DFT results

Within r2SCAN+rVV10, the band of the torsion of OH bonded to Hf (one mode per cell) at the reacting site before the step Hf-O-H* + Hf(NMe2)4 → Hf-O-Hf(NMe2)3* + HNMe2 (earlier: HfCl4 binds at O-H and loses Cl as HCl, then H2O replaces the grafted group's Cl with OH, releasing HCl (three times)) on α-cristobalite SiO2(101) with 4.9 single silanols per nm² (1.6 nm² cell) (remark: not checked against measurements; less sure, as it couples to atoms that were held) is found to have an absolute IR intensity A per cell (E-field perpendicular to the surface) of 24 km/mol.